Computed values

* N diffusion in the Σ9 symmetric tilt grain boundary of fcc Rh with (114) boundary plane and [11̄0] tilt axis: DFT (PBEsol) (remark: the same calculation in r2SCAN missed its lab check) energy of the substitutional N above the most stable state of N there 1.58 eV, energy of the interstitial N above the most stable state of N there 0.00 eV
* bulk diffusion of N in W: RPBE (remark: the same calculation in r2SCAN missed its lab check) energy of the substitutional N above the most stable state of N there 0.73 eV, energy of the interstitial N above the most stable state of N there 0.00 eV
* bulk diffusion of N in Cu: DFT (PBEsol) (remark: the same calculation in r2SCAN missed its lab check) energy of the substitutional N above the most stable state of N there 0.87 eV, energy of the interstitial N above the most stable state of N there 0.00 eV
* N diffusion along the coincidence interface of Ru(0001) with Si-terminated 3C-SiC(111), coincidence-site match of 4:3 surface cells, θ = 30°, SiC strain 1.4%, 1.4%: DFT (r2SCAN) (remark: this method missed its lab check; an idealized interface) energy of the substitutional N above the most stable state of N there 1.48 eV, energy of the interstitial N above the most stable state of N there 0.00 eV